Computed values

Cs2SnH2F4 (space group C2/m) by r2SCAN+rVV10 → calculated energy gap 5.83 eV
monoclinic Ca₃InAs₃ (space group Cm, no. 8) by BEEF-vdW → formation enthalpy -0.94 eV per atom
NaLiMg2Cl6 (space group R3), compare: mixture by RPBE → RPBE band gap 4.90 eV
monoclinic CsWO₃(OH) (space group P2₁/c, no. 14), window: 700 1400 by DFT (r2SCAN) → Raman shift of the strongest line from 700 to 1400 cm⁻¹ 701 cm⁻¹, scattering efficiency S of the strongest band at Raman shifts from 700 to 1400 cm⁻¹ 651.3 10⁻⁹ per cm and steradian, combined scattering efficiency of all Raman peaks from 700 to 1400 cm⁻¹ (longitudinal optical phonons omitted) 1060.5 10⁻⁹ per cm and steradian, area of the most intense Raman band in the 700–1400 cm⁻¹ range as a percentage of the full-spectrum area 33 %, maximum phonon frequency ω_max at the Gamma point (no NAC) 3669 cm⁻¹
orthorhombic Ag₂GeS₃ (space group Cmc2₁, no. 36) by DFT (r2SCAN) → magnetic moment 0.00 Bohr magnetons per atom
Rb2W4O13 (space group P21/c) by DFT (r2SCAN) → crystallographic density Dx 6.70 g cm⁻³, energy relative to the most stable decomposition products -24 meV per atom, crystal binding energy relative to isolated atoms 6.08 eV per atom
PdSeS (space group Cc) by DFT (r2SCAN) (remark: without LO-TO splitting) → highest Γ-point phonon frequency 330 cm⁻¹
BaSnS2 (space group P21/c) by r2SCAN+rVV10 → conduction-band effective mass 0.53 mₑ
monoclinic Ti₂O₃(OH)₂·2H₂O (space group Cm, no. 8) by hybrid DFT (HSE06) → calculated energy gap 4.57 eV
tetragonal GaAlCl₄ (space group I4₁/a, no. 88) by r2SCAN+D4 → volume 26.4 Å³ per atom
orthorhombic HfTiTc (space group Cmcm, no. 63) by DFT (r2SCAN) → formation enthalpy -0.42 eV per atom
ZrV2O7 (space group R-3m) by DFT (r2SCAN) → high-frequency relative permittivity 3.54, frequency of the lowest-lying optical mode -25 cm⁻¹, max. Gamma-point phonon frequency (incl. LO/TO splitting) 1025 cm⁻¹, largest principal refractive index 1.90, largest principal component of the Born dynamical charge on zirconium 8.20 e
CsGeAs3O6 (space group R3) by DFT (r2SCAN) → formation enthalpy -1.40 eV per atom
tetragonal Cu₂BeSiS₄ (space group I4̄2m, no. 121) by an optimally tuned hybrid (PBE-based) → tuned short-range Hartree–Fock exchange fraction 24.3 %, WF spread Ω for the orbital used to tune the hybrid 3.41 Å²
orthorhombic SbSeBr (space group Pnma, no. 62) by DFT (r2SCAN) → high-frequency relative permittivity 8.18
orthorhombic SrMgH₄ (space group Cmc2₁, no. 36) by DFT (r2SCAN) → magnetic moment 0.00 Bohr magnetons per atom
YCu4Zn (space group P-6m2) by DFT (PBE) → magnetic moment 0.00 Bohr magnetons per atom
tetragonal LaVO₄ (space group I4₁/amd, no. 141), temperature: 300 by Boltzmann equation in PET-MAD, on a structure that the potential relaxed and DFT didn't → mean LTC at room temperature (phonon Boltzmann equation, machine-learned force field) 6.50 W/mK, largest eigenvalue of the κl tensor at room temperature (MLIP + BTE) 8.77 W/mK, MLIP-BTE phonon thermal conductivity at room temperature, minimised over all directions 5.36 W/mK, MLIP-based Boltzmann-transport lattice thermal conductivity anisotropy (highest/lowest direction) at room temperature 1.63, MLIP-BTE average κ_lat at room temperature with no isotope scattering 6.50 W/mK, mode-averaged relative phonon linewidth ⟨Γ/ω⟩ (MLFF + BTE, 300 K) 2.1 %
monoclinic Ga₃IrS₃ (space group Cm, no. 8) by r2SCAN+rVV10 → formation enthalpy -0.74 eV per atom
monoclinic YB₃O₆ (space group C2, no. 5) by hybrid DFT (HSE06) → calculated energy gap 6.75 eV
MoCoP2 (space group P63/mmc) by DFT (r2SCAN) → r2SCAN plasma frequency 4.44 eV, line resistivity at 8 nm linewidth and 300 K (square cross-section, r2SCAN) 31.2 μΩ·cm, r2SCAN electron-phonon resistivity at 77 K in the Ziman approximation 3.46 μΩ·cm, phonon-limited (1/ρ)(dρ/dT) at room temperature from r2SCAN 0.39 % per K, electron momentum relaxation time at room temperature (Drude model) 9.1 fs, resistivity anisotropy ρ_max/ρ_min (r2SCAN) 1.36
hexagonal SrTlPb (space group P6₃/mmc, no. 194) by r2SCAN, for the best-conducting or the mean polarisation → energy of the lowest-lying plasmon mode for the most conducting or the mean polarization 10.17 eV
orthorhombic Al(SCN)Cl₂ (space group Pmc2₁, no. 26) by r2SCAN+rVV10 (remark: without LO-TO splitting) → highest Γ-point phonon frequency 2228 cm⁻¹
PbHgP2Se6 (space group P-1) by DD-r2SCANH with spin-orbit coupling → lowest direct band-to-band transition energy minus band gap in DD-r2SCANH 0.00 eV
Nb4Pd (space group Fmmm) by r2SCAN+rVV10 → crystallographic density Dx 9.27 g cm⁻³, energy relative to the most stable decomposition products 21 meV per atom, crystal binding energy relative to isolated atoms 6.44 eV per atom, D(EF) 0.96 per eV per atom
hexagonal K₂Hg₃Sb (space group P6̄m2, no. 187) by DFT (r2SCAN) → formation enthalpy -0.33 eV per atom
K4Ti3S14 (space group C2/c) by r2SCANh → calculated min. direct gap 2.13 eV, crystallographic density Dx 2.45 g cm⁻³
tetragonal CsPbH (space group P4/nmm, no. 129) by DFT (r2SCAN) → magnetic moment 0.00 Bohr magnetons per atom
monoclinic LaIO₄ (space group Cc, no. 9) by r2SCAN+rVV10 → magnetic moment 0.00 Bohr magnetons per atom
CoTi2S4 (space group Fd-3m) by DFT (PBEsol) → crystallographic density Dx 4.04 g cm⁻³, D(EF) 0.68 per eV per atom
orthorhombic CdInBr₃ (space group Pnma, no. 62) by hybrid DFT (HSE06) → calculated energy gap 1.84 eV
cubic TiMo₂Al (space group Fm3̄m, no. 225) by DFT (r2SCAN) → volume 15.4 Å³ per atom